Computed values

Within GGA-PBE, lithium aluminum telluride (I-42d, No. 122) is found to have a theoretical density of 3.92 g/cc, an energy relative to competing phases of -43 meV/atom and an E<sub>coh</sub> of 3.19 eV/atom. Within r2SCAN+rVV10, molybdenum triiodide (P6<sub>3</sub>/mcm, No. 193) is found to have a theoretical density of 5.48 g/cc and an E<sub>coh</sub> of 2.96 eV/atom.